When TbMn2Cu2Al8 in C2/m is calculated with PBE, the ΔHf is -0.32 eV/atom.

When Ti2NF2I in Pmmm is calculated with LDA (remark: doubtful: it includes the strain energy of another functional's geometry), the ΔHf is -2.27 eV/atom.

When NbRu in P4/mmm is calculated with PBE (remark: without LO-TO splitting), the top zone-centre optical mode is 146 cm⁻¹.

When Ba2BiNbO6 in P4/mmm is calculated with PBE, the ΔHf is -2.34 eV/atom.

When T′-La2CuO4 is calculated with PBEsol (remark: doubtful), the DOS near EF (about ±0.2 eV) is 0.132 states/eV per atom.

When Al2PAs in P3m1 (+3% biaxial strain in the (0001) plane, other dimensions held) is calculated with GW (G0W0@PBE), the theoretical smallest valence-to-conduction band gap at the same k-point is 2.128 eV.

We ran PBEsol on RbAlO2 in Fd-3m (+0.8% biaxial strain in the (001) plane) and found that its D_calc is 3.670 g/cm^3, its mean nearest-neighbour distance is 2.135 Å, its shortest center-to-vertex distance in the Rb coordination polyhedron is 3.309 Å, its first-shell Rb bond distance (max.) is 3.489 Å and its strain perpendicular to the (001) plane is -1.135 %.

When HfGeSi2O8 in Pm is calculated with r²SCAN+D3(BJ)-ATM, the electron band mass is 0.66 m_0.

When NiCu2 in Fm-3m (in the NiPt2 lattice) is calculated with PBEsol (remark: without LO-TO splitting), the top zone-centre optical mode is 200 cm⁻¹.

When Nb2CSi in R-3m is calculated with PBE, the DOS near EF (about ±0.2 eV) is 0.682 states/eV per atom and the average band velocity magnitude at EF is 4.702 10⁵ m/s.

When Ga2Al3As3Sb2 in R3m (+3% biaxial strain in the (11-20) plane) is calculated with LDA, the theoretical bandgap is 0.00 eV.

When SrCaTiO4 in I4mm (-3% biaxial strain in the (001) plane) is calculated with RPBE (remark: doubtful), the electron band mass is 0.57 m_0.